DFT results

compound  space group  system  method  remark  result
alpha-Al2O3  R-3c  interstitial O  HSE06  -  ε(1+/0) − E$_{v}$ 1.07 eV; donor ionization energy (1+/0) 7.03 eV; ε(0/2−) − E$_{v}$ 4.26 eV; E$_{c}$ − ε(0/2−) 3.84 eV
Zn2TiO4  P4322  (001) surface, ending in half a plane of Zn over O  r2SCAN  -  energy of occupied surface states above the valence band maximum 0.25 eV; average surface stress (f$_{xx}$ + f$_{yy}$)/2 (positive in tension) 0.7 N/m
In6 S7 (1 0 1) surface  No. 11  top layer a half layer of In, then S, from the bulk band edges  r2SCAN  -  E$_{vac}$ − E$_{CBM}$ 4.6 eV
ThNBr  P4/nmm  Th vacancy, in the growth that favours it most  r2SCAN+rVV10 with HSE06 band edges  -  midgap formation energy 5.75 eV
B4 Y1 (2 2 1) surface  No. 127  top layer a half layer of B, then Y  r2SCAN  -  average surface stress (f$_{xx}$ + f$_{yy}$)/2 (positive in tension) 1.5 N/m
rhombohedral LaAlO$_{3}$  -  O vacancy migration, q=+2  RPA+ on HSE06's orbitals  not checked against measurements  hopping barrier ΔE$_{m}$ for the second-shortest site-to-site jump (2.70 Å) 0.79 eV
Ag1 Ga1 Ge1 S4  No. 82  Ga-on-Ge antisite  r2SCAN with HSE06 band edges  further charges may be stable  no. of unpaired electrons for defect charge 0 1; no. of unpaired electrons for defect charge -1 0.00
Cu1 Mn2 Ti3 (0 0 1) surface  No. 123  top layer Cu, then Ti  r2SCAN  -  vacuum work function 4.3 eV
wurtzite GaN  -  Ga-site Li complexed with Ga-site In  HSE06  -  total magnetic moment in charge state 0 2 Bohr magnetons; total magnetic moment in charge state -1 1 Bohr magnetons; total magnetic moment in charge state -2 0 Bohr magnetons
ScVPt2Sn2  Pmn21  (011) surface, ending in Sn over ScPtSn  r2SCAN  -  vacuum work function 4.0 eV
HfSiO4  I41/amd  Ti on Hf's site next to a vacancy of Hf  r2SCAN  Ti_Hf–v_Hf(-4) may not be converged; v_Hf(-4) may not be converged  pair binding energy (Ti$_{Hf}$ (q = 0) + V$_{Hf}$ (q = -4) -> (Ti$_{Hf}$–V$_{Hf}$) (q = -4), positive = bound) 0.49 eV
PdTe$_{1-x}$Bi$_{x}$ (x = 0.25)  No. 194  random mixed crystal  r2SCAN  -  mixing energy -12.9 meV atom⁻¹; interaction parameter Ω -0.137 eV per shared site; D$_{calc}$ 9.62 g/cm^3; relative volume deviation from Vegard's law 0.0 %
baddeleyite (ZrO$_{2}$)  -  Zr-site Si complexed with O-site C  PBE0  the host may rearrange around C_O(+4)  pair binding energy (C$_{O}$ (q = +4) + Si$_{Zr}$ (q = 0) -> (C$_{O}$–Si$_{Zr}$) (q = +4), positive = bound) 3.01 eV
K2NiF4-type Ca2GeO4  I4/mmm  interstitial Ge, in the growth that favours it most  r2SCAN with HSE06 band edges  -  E$_{f}$(q = -2, E$_{F}$ = E$_{VBM}$) 14.17 eV
Fe$_{2}$AlB$_{2}$ MAB phase  -  neutral B vacancy, B-rich limit  r2SCAN  -  formation energy of the unrelaxed defect 1.28 eV; change in net magnetic moment -2.7 Bohr magnetons
4H-SiC  -  Si-site Sc complexed with Si-site As  HSE06  -  total magnetic moment in charge state +1 1 Bohr magnetons; total magnetic moment in charge state 0 0 Bohr magnetons